DFT results

Within DFT-r2SCAN, Ca₄Pt₄Ge₃ (calcium platinum germanide) (No. 15) is found to have a bandgap calculated with spin–orbit coupling (SOC) of 0.00 eV. Cs₂PaI₈ (cesium protactinium iodide) (No. 12) was studied in r2SCAN+rVV10, where its bandgap calculated with spin–orbit coupling (SOC) equals 0.00 eV. Within DFT-r2SCAN, intermetallic LaMg₂AgAu₄ (No. 166) is found to have a bandgap calculated with spin–orbit coupling (SOC) of 0.00 eV. intermetallic SrIr₄Bi₁₂ (No. 204) was studied in r2SCAN+rVV10, where its bandgap calculated with spin–orbit coupling (SOC) equals 0.00 eV. Sc₂BiP (scandium bismuth phosphide) (No. 194) was studied in DFT-r2SCAN, where its bandgap calculated with spin–orbit coupling (SOC) equals 0.00 eV. Within DFT-r2SCAN, intermetallic Mg₃PdSn (No. 51) is found to have a bandgap calculated with spin–orbit coupling (SOC) of 0.00 eV. Within DFT-r2SCAN, SrMg2Au2In (P-3m1) is found to have a bandgap calculated with spin–orbit coupling (SOC) of 0.00 eV. Within DFT-r2SCAN, intermetallic Sc₂PtAg (No. 225) is found to have a bandgap calculated with spin–orbit coupling (SOC) of 0.00 eV. RbLiCmO₃ (No. 63) was studied in DFT-r2SCAN, where its bandgap calculated with spin–orbit coupling (SOC) equals 0.00 eV. Pt2Ge (P4/nmm) was studied in DFT-HSE06, where its bandgap calculated with spin–orbit coupling (SOC) equals 0.00 eV. Within DFT-HSE06, K₄Rh₃IrS₈ (potassium rhodium iridium sulfide) (No. 166) is found to have a bandgap calculated with spin–orbit coupling (SOC) of 2.02 eV. intermetallic Ni₁₄IrCu (No. 38) was studied in DFT-r2SCAN, where its bandgap calculated with spin–orbit coupling (SOC) equals 0.00 eV. Within r2SCAN+rVV10, Ra₃MnN₃ (radium manganese nitride) (No. 176) is found to have a bandgap calculated with spin–orbit coupling (SOC) of 0.00 eV. Ba₂RhSb (barium rhodium antimonide) (No. 38) was studied in DFT-HSE06, where its bandgap calculated with spin–orbit coupling (SOC) equals 0.00 eV. HfCu₆Si₂ (hafnium copper silicide) (No. 123) was studied in DFT-r2SCAN, where its bandgap calculated with spin–orbit coupling (SOC) equals 0.00 eV. ordered HgSn₀.₅Ge₀.₅As₂ (No. 82) was studied in DFT-HSE06, where its bandgap calculated with spin–orbit coupling (SOC) equals 0.00 eV.